DFT results

RuNi3Cu4 (No. 35) by PBEsol → polycrystalline longitudinal sound velocity 5.645 km/s, transverse acoustic velocity v_T in polycrystalline form 2.820 km/s, Debye temperature Θ_D from the average sound velocity 419.9 K
Cr8Co6PdPt (No. 10) by PBEsol → polycrystalline longitudinal sound velocity 6.177 km/s, transverse acoustic velocity v_T in polycrystalline form 3.314 km/s, Debye temperature Θ_D from the average sound velocity 482.3 K
ZrCo5 (F-43m) by SevenNet-l3i5 (machine-learned potential) → polycrystalline longitudinal sound velocity 5.649 km/s, transverse acoustic velocity v_T in polycrystalline form 2.649 km/s, Debye temperature Θ_D from the average sound velocity 379.8 K
MnNi5Ag6 (Immm), on the lattice of MnNi5Zn6 by PBEsol → polycrystalline longitudinal sound velocity 5.752 km/s, transverse acoustic velocity v_T in polycrystalline form 2.209 km/s, Debye temperature Θ_D from the average sound velocity 328.2 K
Fe3As (Pm-3m) by MACE-MPA-0 (machine-learned potential) → polycrystalline longitudinal sound velocity 4.596 km/s, transverse acoustic velocity v_T in polycrystalline form 2.123 km/s, Debye temperature Θ_D from the average sound velocity 309.7 K
La6C2BiSb (No. 225) by MACE-MPA-0 (machine-learned potential) → polycrystalline longitudinal sound velocity 3.460 km/s, transverse acoustic velocity v_T in polycrystalline form 1.823 km/s, Debye temperature Θ_D from the average sound velocity 201.5 K
Pd3CuO (No. 221) by PET-OMat-S (machine-learned potential) → polycrystalline longitudinal sound velocity 4.279 km/s, transverse acoustic velocity v_T in polycrystalline form 1.719 km/s, Debye temperature Θ_D from the average sound velocity 239.3 K
Ba3GeO5 (No. 215) by MACE-MPA-0 (machine-learned potential) → polycrystalline longitudinal sound velocity 4.394 km/s, transverse acoustic velocity v_T in polycrystalline form 2.175 km/s, Debye temperature Θ_D from the average sound velocity 267.7 K
LaHg2Cd (No. 225), in the unit cell of LaHg2Tl by r2SCAN → polycrystalline longitudinal sound velocity 2.487 km/s, transverse acoustic velocity v_T in polycrystalline form 1.101 km/s, Debye temperature Θ_D from the average sound velocity 123.7 K
RuPd3 (No. 221) by PET-OMat-S (machine-learned potential) → polycrystalline longitudinal sound velocity 4.887 km/s, transverse acoustic velocity v_T in polycrystalline form 2.543 km/s, Debye temperature Θ_D from the average sound velocity 344.5 K
ScGaBr6 (Fm-3m) by SevenNet-l3i5 (machine-learned potential) → polycrystalline longitudinal sound velocity 3.680 km/s, transverse acoustic velocity v_T in polycrystalline form 1.913 km/s, Debye temperature Θ_D from the average sound velocity 190.7 K
ZnCu7 (No. 225) by SevenNet-0 (machine-learned potential) → polycrystalline longitudinal sound velocity 4.571 km/s, transverse acoustic velocity v_T in polycrystalline form 1.956 km/s, Debye temperature Θ_D from the average sound velocity 286.9 K
FeMn2PtNi4 (No. 47) by PBEsol (remark: not the ground state; doubtful: it relaxed to a cell whose proportions differ from the given one's by over 8%) → polycrystalline longitudinal sound velocity 5.455 km/s, transverse acoustic velocity v_T in polycrystalline form 2.983 km/s, Debye temperature Θ_D from the average sound velocity 439.0 K
TiVO4 (No. 31), in the unit cell of VWO4 by r2SCAN → polycrystalline longitudinal sound velocity 6.538 km/s, transverse acoustic velocity v_T in polycrystalline form 3.851 km/s, Debye temperature Θ_D from the average sound velocity 563.5 K
LiVPtZn (No. 216), in the unit cell of LiNbPtZn by PBEsol → polycrystalline longitudinal sound velocity 4.380 km/s, transverse acoustic velocity v_T in polycrystalline form 2.455 km/s, Debye temperature Θ_D from the average sound velocity 335.2 K
Fe2InSi (No. 123) by PBEsol → polycrystalline longitudinal sound velocity 5.601 km/s, transverse acoustic velocity v_T in polycrystalline form 3.128 km/s, Debye temperature Θ_D from the average sound velocity 445.2 K